interstitial H near the interface of orthorhombic HfO2(100) on amorphous SiO2, 3.5 Å into the orthorhombic HfO2 from interface 1, bonded to 1 O at charge +1, bonded to 3 Hf at charge -1
functional: HISS
remark: one site in one model; shallow levels aren't counted
favoured charge state with the Fermi level at the valence band edge of orthorhombic HfO2: 1 e
stable charge q for EF at the CBM of orthorhombic HfO2: -1 e